DFT results

Crystal  Space group  Case  Functional  Surface energy [J/m²]
Mg<sub>3</sub>B<sub>14</sub>C<sub>6</sub>N<sub>8</sub>(0001) surface  No. 147  -  DFT (r2SCAN)  0.06
Sn<sub>2</sub>KI<sub>4</sub>Cl(130) surface  No. 63  -  DFT (r2SCAN)  0.05
Sn<sub>2</sub>InCuPt<sub>2</sub>Zr<sub>3</sub>(130) surface  No. 44  -  DFT (r2SCAN)  1.86
Cs2Hg2I4Br2·H2O  Pc  (021) surface  r2SCAN+rVV10  0.22
Ta<sub>4</sub>SrC<sub>4</sub>(100) surface  No. 87  -  DFT-PBEsol  2.37
Mn<sub>3</sub>N(11-22) surface  No. 182  -  DFT (r2SCAN)  1.59
Fe3Ga4  C2/m  (110) surface  DFT (r2SCAN)  1.52
BiTe3  Cmcm  (010) surface  r2SCAN+D4  0.18